r²SCAN run on a-InGaZnO4 obtained at a quenching rate of 270 K ps⁻¹, O atom (bonded to 1 In and 3 Zn; 3.93 Å from the defect) at interstitial H (charge -1; as a hydroxyl; nearest metals Ga at 2.3 Å, Ga at 2.3 Å, Zn at 2.4 Å, Zn at 2.5 Å and In at 3.2 Å) (remark: such values missed their lab check; a learned potential made the glass; metals trap two of the electrons, and in HSE06 such forms are almost never as stable as charge +1; includes a lasting rearrangement of the glass) finished: quadrupole coupling C_Q of ¹⁷O = 2.64 MHz, field-gradient asymmetry η = 0.47